compound, symmetry, system, measured, functional, remark, result
FeTeO3F, No. 14, "neutral O vacancy (VO) (site 3 of 3), supercell size: 48 atoms", -, HSE06, not the ground state; doubtful, theoretical max. energy gap near E_F 1.027 eV
MgLa2Ni3Sb4, P-4m2, "neutral La vacancy, 30-atom cell", -, r2SCAN, -, average outward displacement of the defect's nearest neighbors -0.024 Å; maximum host-atom displacement Δr_max 0.229 Å
Sn6SSe5, No. 12, "(010) surface, 12.6 Å slab", -, PBEsol, -, ionization potential (IP) 4.49 eV
CdZn2STe2, No. 119, "(100) surface, 6.3 Å slab", -, PBEsol, -, ionization potential (IP) 5.10 eV
Ba2TiRuO6, P4/mmm, "F substituting for O (next to 2 Ru), 1 in 18", -, r2SCAN, -, energy of substitution -1.10 eV
AgCu4, C2/m, "(001) surface, 4.1 Å film", -, HSE06, -, DOS within ~0.2 eV of E_F 0.234 states/eV per atom
Y6Zn5Al, No. 65, "(010) surface, 15.0 Å slab", -, PBEsol, -, work function φ 3.57 eV
Mg3Y3Rh2Zn, P-62m, "(10-10) surface, 6.4 Å film", -, HSE06, doubtful, DOS within ~0.2 eV of E_F 0.605 states/eV per atom
CaSnCd2O4, Pmm2, -, -, SOGGA, doubtful: it relaxed to a cell whose proportions differ from the given one's by over 8%, formation energy from the elements -1.48 eV per atom
ZrAgAl, No. 187, "(11-20) surface, 11.2 Å slab", -, LDA, doubtful: it includes the strain energy of another functional's geometry, surface energy σ 1.95 J/m2
SiO2, No. 9, "Ag substitutional on Si (AgSi) (site 2 of 2), 1-in-12 replacement", -, HSE06, -, lattice parameter a 5.085 Å; cell parameter along the b axis 8.793 Å; c 8.444 Å; mean distance between the dopant and its 4 nearest neighbours 2.020 Å; atomic volume change ΔΩ/Ω_0 1.479 %
thortveitite (Sc2Si2O7), -, -, -, M05, -, theoretical max. energy gap near E_F 7.256 eV; theoretical gap between the highest occupied and lowest unoccupied levels 7.256 eV
Sr2Ag, No. 62, "(001) surface, 11.1 Å slab", -, vdW-DF3-opt1, doubtful: it includes the strain energy of another functional's geometry, surface energy σ 0.53 J/m2
K6Fe2O5, No. 8, "Cl substitutional on O (ClO) (site 2 of 3), 1-in-10 replacement", -, HSE06, -, theoretical max. energy gap near E_F 2.002 eV; theoretical gap between the highest occupied and lowest unoccupied levels 2.002 eV; cell spin magnetic moment 1 Bohr magnetons; maximum spin magnetic moment on a single atom 3.417 Bohr magnetons
La3TiAl2O9, No. 65, "neutral O vacancy (VO) (site 3 of 4), 30-atom supercell, elemental reference states", -, r2SCAN, -, E_f 6.53 eV
ZrNb2CrC4, No. 160, "(11-20) surface, 4.7 Å slab", -, PET-OMat-S (machine-learned potential), -, surface energy σ 2.73 J/m2
NbW3S7Te, No. 156, "neutral native Nb interstitial (Nb_i), supercell size: 36 atoms", -, r2SCAN+D3(BJ), -, maximum host-atom displacement Δr_max 1.475 Å
Sc5In2GaN8, No. 8, "C substitutional on N (CN) (site 7 of 8), 1-in-32 replacement", -, r2SCAN, -, lattice parameter a 20.69 Å; cell parameter along the b axis 3.214 Å; c 5.552 Å; mean distance between the dopant and its 6 nearest neighbours 2.243 Å; atomic volume change ΔΩ/Ω_0 0.325 %
Ca2ZnGa3Al4, No. 115, "Sn substitutional on Ga (SnGa) (4-fold site), 1-in-12 replacement", -, PBEsol, -, DOS within ~0.4 eV of E_F 0.258 states/eV per atom
monoclinic ZnWO4, -, "As substitutional on O (AsO) (2-fold site), 1-in-16 replacement", -, r2SCAN+D3(BJ)-ATM, doubtful: it includes the strain energy of another functional's geometry, energy of substitution 6.59 eV
IrAl3, P63/mmc, "Co substituting for Ir, 12.5% Co", -, r2SCAN, -, lattice parameter a 4.251 Å; c 7.725 Å; mean distance between the dopant and its 11 nearest neighbours 2.609 Å; atomic volume change ΔΩ/Ω_0 -1.165 %
Pt3In, No. 139, -, -, PBEsol, -, formation energy from the elements -0.30 eV per atom
NbPt3, P21/m, "Bi substituting for Nb (site 2 of 2), 1 in 8", -, r2SCAN+SOC, -, DOS within ~0.4 eV of E_F 0.507 states/eV per atom
Na2LiCoH6, No. 164, -, -, r2SCAN+rVV10, -, formation energy from the elements -0.35 eV per atom
orthorhombic perovskite BaTiO3, -, -, BaTiO3 (P4mm): band gap = 3.2 eV (undoped), HSEsol, -, theoretical max. energy gap near E_F 3.693 eV; theoretical gap between the highest occupied and lowest unoccupied levels 3.693 eV
Rb2MgClBr3, No. 71, "(100) surface, 12.5 Å slab", -, r2SCAN, -, EA 1.63 eV
Pt3Ni, No. 166, "(11-20) surface, 5.4 Å slab", -, HSE03, doubtful: it includes the strain energy of another functional's geometry, surface energy σ 2.15 J/m2
Au4GaSnSb2, No. 139, "(100) surface, 14.0 Å slab", -, r2SCAN, doubtful, DOS within ~0.2 eV of E_F 0.457 states/eV per atom
ZrW2MoN2, No. 99, "(110) surface, 6.4 Å slab", -, optPBE-vdW, doubtful: it includes the strain energy of another functional's geometry, surface energy σ 1.91 J/m2
In7GaP4As4, No. 25, "neutral native P interstitial (P_i), 32-atom supercell, elemental reference states", -, r2SCAN+D4, -, E_f 2.81 eV
ScMg2Cu2, P-1, -, -, HSE12s, -, theoretical E_g 0.00 eV
Hg4ZnSe2Te3, No. 44, "neutral native Se interstitial (Se_i), 30-atom supercell, elemental reference states", -, r2SCAN, doubtful: it includes the strain energy of another functional's geometry, E_f 1.14 eV